Simulation summary

N vacancy with added F near the interface of SiO2 on the polar faces of GaN, 1.3 Å deep in GaN, interface 1, Ga-face (0001) GaN/SiO2; DFT-r2SCAN (remark: one site in one model; the defect moves or rebonds away from this site; includes a wider rearrangement of the stack; its rebonding leaves an atom further out short of a bond; its depth differs with its charge; not checked against measurements); binding energy (positive if bound) relative to interstitial F 4.9 Å into the GaN (Fermi level at mid-gap of GaN): 3.55 eV